Calculated properties

Formula; Space group; Case; Method; Remark; Result
tetragonal Zr-Zn-Ag compound ZrZnAg; P4/nmm, no. 129; -; DFT-HSE06; -; volume 18.5 Å^3/atom
L12 TiCo3; -; biaxially strained by -3.6% in the (111) plane, cell otherwise fixed; MACE-MPA-0 (machine-learned potential); -; softest optical mode frequency at q = 0 (negative if unstable) 176.8 1/cm
tetragonal Ga4P2BiSb; P-4m2, no. 115; -; DFT-r2SCAN; doubtful: the gap is so narrow that the bands may be crossed or inverted; calculated band gap 0.02 eV
hexagonal GaBNAs; P-6m2, no. 187; pressurized to 1.5 GPa; HSE06+D3; -; calculated direct band gap 0.505 eV
rhombohedral Cd3Hg2SeTe4; R3m, no. 160; -; HISS; -; calculated direct band gap 0.808 eV
monoclinic ZnTeO4; P2/c, no. 13; -; EV93; doubtful; orientationally averaged effective hole mass (harmonic average) 1.753 m₀
tetragonal W-Ir-Pt compound W2IrPt; P4/mmm, no. 123; -; DFT-HSE06; doubtful; "DOS within ~0.2 eV of E_F 0.363 states/eV per atom; avg. Fermi velocity v_F 6.805 10⁵ m/s"
Bi2TiO5; Cmc21; -; PET-OMat-S (machine-learned potential); -; softest optical mode frequency at q = 0 (negative if unstable) 59.16 1/cm